Calculated properties

When LiBiO2 (R-3m) is calculated with r²SCAN, the mean electron mass is 0.41 m_e.
When SnTe2 (P-3m1) is calculated with PBE+D3(BJ) (remark: without LO-TO splitting), the top optical phonon is 146 cm-1.